formula	symmetry	case	theory	result
Zn4Te3Se	I4mm	-	r²SCAN+rVV10	effective mass of electrons 0.27 m_e
Sr6GeN2	C2/m	(010) surface, 7.9 Å film	PBEsol	electronic DOS in a window of about ±0.2 eV centered on the Fermi energy 0.601 states/eV per atom